Simulation summary

Task: estimate the r²SCAN result for Pd2P (palladium phosphide) (Cmc21, orthorhombic).
Answer: E_f -0.45 eV per atom

Q: What does r²SCAN give for a Ga_Al center in Nb6PtAl intermetallic (Pm-3, cubic) (1 of 4 replaced)?
A: The N(E) within ~0.4 eV of EF is 1.132 states/eV per atom.

Task: estimate the LDA result for a (10-10)-oriented surface of Cu7Zn2 intermetallic (P-62m, hexagonal) (thickness t = 18.0 Å) (remark: doubtful).
Answer: N(E) within ~0.2 eV of EF 0.368 states/eV per atom

Q: What does GGA-PBEsol give for a neutral Ga_Au center (10-fold site) in Au7GaSn2Sb2 (gold gallium tin antimonide) (I4/mmm, tetragonal) (24-atom supercell, elemental reference states) (remark: doubtful)?
A: The formation energy is -0.13 eV.

Q: What does PBEsol+DMFT give for MnCu2Ga3 intermetallic (P4/mmm, tetragonal)?
A: The calculated energy band gap is 0.00 eV.

Task: estimate the TPSS result for MgZr2Rh intermetallic (P4mm, tetragonal).
Answer: N(E) within ~0.4 eV of EF 0.598 states/eV per atom

Q: What does GGA-PBEsol give for a (100)-oriented surface of KBa2BiO5 (potassium barium bismuth oxide) (Immm, orthorhombic) (thickness t = 8.6 Å)?
A: The calculated energy band gap is 1.33 eV.

Q: What does r²SCAN give for a Pb_In center (next to 2 P and 2 Sb) in In5P2AsSb2 (I-4m2, tetragonal) (1 of 25 replaced) (remark: doubtful: the k-mesh, or the interpolation on it, may be too coarse)?
A: The ⟨d⟩ from the doped site to its 4 NNs is 2.834 angstrom.

Task: estimate the GGA-PBEsol result for SrRu2O6 (strontium ruthenium oxide) (P-31m, trigonal).
Answer: E_f -1.56 eV per atom

Task: estimate the r²SCAN result for RhIn2 (P-62m).
Answer: N(E) within ~0.2 eV of EF 0.284 states/eV per atom

Task: estimate the r²SCAN result for HfZr3Co4Zn2 intermetallic (C2, monoclinic).
Answer: mass per unit volume 8.781 g/cm³, average nearest-neighbor distance 2.458 angstrom, lattice parameter a 6.586 angstrom, length of lattice vector b 7.359 angstrom, c-axis length 6.583 angstrom and β angle of the conventional unit cell 104.0 degrees

Task: estimate the r²SCAN result for InGa4As3Sb2 (R3m, rhombohedral).
Answer: E_f -0.32 eV per atom

Q: What does LAK give for MnPd2Al4 intermetallic (C2/m, monoclinic)?
A: The N(E) within ~0.4 eV of EF is 0.309 states/eV per atom, the spin polarization around the Fermi energy is 3.29 % and the highest spin moment of any atom is 3.735 μ_B.

Q: What does DD-r²SCANH give for a Hg_Zn center (site 1 of 3) in 6H-zinc monosulfide (P63mc, hexagonal) (dopant: Hg, 16.7%)?
A: The calculated widest gap in the density of states around EF is 2.516 eV and the calculated highest occupied to lowest unoccupied eigenvalue gap is 2.516 eV.
When undoped ZnS (6H, P63mc) is measured, the band gap is 3.84 eV.

Q: What does r²SCAN+SOC give for ScHf2Zn9 intermetallic (C2/m, monoclinic)?
A: The N(E) within ~0.4 eV of EF is 0.583 states/eV per atom.

Q: What does GGA-PBEsol give for a F_O center (site 5 of 6) in Sr4Hf3TiO12 (strontium hafnium titanium oxide) (P-1, triclinic) (1 of 24 replaced)?
A: The substitutional energy is 0.46 eV.

Task: estimate the GGA-PBEsol result for a Hf_Zr center (site 2 of 3) in Zr3Ta4C7 (zirconium tantalum carbide) (Cm, monoclinic) (1 of 9 replaced).
Answer: N(E) within ~0.4 eV of EF 0.272 states/eV per atom

Q: What does PET-OMat-S (machine-learned potential) give for Mg2HgZn2Se5 (R3m)?
A: The elastic stiffness c44 is 15.51 GPa, the νH is 0.329, the vL (polycrystal) is 3.825 km/s, the transverse elastic wave velocity in the polycrystal is 1.931 km/s and the Debye characteristic temperature from elastic data is 216.6 K.

Q: What does LDA give for a Ti_Ta center in 1T-tantalum disulphide (P-3m1, trigonal) (1 of 9 replaced)?
A: The N(E) within ~0.4 eV of EF is 0.469 states/eV per atom.

Task: estimate the HSE06 result for YRuSn2 (Cmcm) (remark: doubtful: it includes the strain energy of another functional's geometry).
Answer: E_f -0.66 eV per atom

Q: What does HSE06 give for a neutral Tl_Ag center in AgTl3Te2 (silver thallium telluride) (P21/c, monoclinic) (24-atom supercell, elemental reference states) (remark: doubtful: it includes the strain energy of another functional's geometry)?
A: The formation energy is 0.44 eV.

Q: What does r²SCAN+D3(BJ) give for a neutral Ar_i center in Ti8CN4 (R-3m, rhombohedral) (supercell of 26 atoms)?
A: The N(E) within ~0.4 eV of EF is 0.519 states/eV per atom.

Q: What does r²SCAN+SOC give for Zr4GaSnN2 (zirconium gallium tin nitride) (P-6m2, hexagonal)?
A: The N(E) within ~0.4 eV of EF is 0.394 states/eV per atom.

Q: What does r²SCAN give for MgS2 (magnesium sulfide) (R-3m, rhombohedral)?
A: The calculated energy band gap is 1.40 eV.

Q: What does HSE06 give for the (311) surface of CaF2 (Fm-3m) (9.8 Å film)?
A: The average nearest-neighbor distance is 2.219 angstrom, the film thickness t from the outermost nuclear positions is 8.909 angstrom and the min. internuclear distance is 2.106 angstrom.

Q: What does r²SCAN give for a neutral Ta_Mo center (site 1 of 3) in Ta3Mo3C4 (tantalum molybdenum carbide) (P4mm, tetragonal) (supercell of 40 atoms)?
A: The mean radial displacement of the defect's first coordination shell (positive outward) is 0.023 angstrom and the maximum atomic displacement in the host lattice is 0.083 angstrom.

Q: What does r²SCAN give for a neutral V_Zn center in BaZn2Ga6 intermetallic (P4/mmm, tetragonal) (supercell of 36 atoms)?
A: The N(E) within ~0.4 eV of EF is 0.348 states/eV per atom.

Task: estimate the rVV10 result for a Nb_Pt center in 1T-platinum disulphide (1 of 9 replaced) (remark: doubtful).
Answer: substitutional energy -0.91 eV

Task: estimate the GGA-PBEsol result for AgHg2InSe3S (Cm, monoclinic).
Answer: ΔE_mix vs. I-42m AgHg2InS4 and I-42m AgHg2InSe4 1.627 meV atom⁻¹

Q: What does SevenNet-l3i5 (machine-learned potential) give for the (101) surface of K2SCl4Br2 (I4/m) (22.7 Å film)?
A: The γ_surf is 0.02 J/m2.

Task: estimate the r²SCAN result for a (11-20)-oriented surface of NbPtCu intermetallic (P-6m2, hexagonal) (thickness t = 6.5 Å).
Answer: N(E) within ~0.2 eV of EF 0.755 states/eV per atom

Q: What does r²SCAN give for a (101)-oriented surface of Zr5Al3 intermetallic (I4/mcm, tetragonal) (thickness t = 9.6 Å)?
A: The N(E) within ~0.2 eV of EF is 1.119 states/eV per atom.